First-principles data

orthorhombic Al₃Ta₂(1 0 0) in Fdd2, no. 43 (6.8 Å film) was studied in r2SCAN+SOC, where its work function equals 4.21 eV.
The (110) surface of Ta3Ru2Al in P4/mmm (4.2 Å film) was studied in PBEsol, where its work function equals 4.36 eV.